First-principles data

Crystal	Space group	Theory	Result
Ba2Au3ZnSb4	#115	r2SCAN+rVV10	interband ε2 (0.5 eV) 36; interband ε2 (0.75 eV) 17; interband ε2 (1 eV) 13; interband ε2 (1.25 eV) 12; interband ε2 (1.5 eV) 14; interband ε2 (2 eV) 15
CaRuSn2	#63	DFT (r2SCAN)	interband ε2 (3 eV) 12; interband ε2 (5 eV) 8.4
SrPdGa4	#51	DFT (r2SCAN)	interband ε2 (3 eV) 14; interband ε2 (5 eV) 5.8
NiAs-type rhodium monotelluride	-	DFT (r2SCAN)	interband ε2 (0.5 eV) 52; interband ε2 (0.75 eV) 31; interband ε2 (1 eV) 32; interband ε2 (1.25 eV) 27; interband ε2 (1.5 eV) 17; interband ε2 (2 eV) 14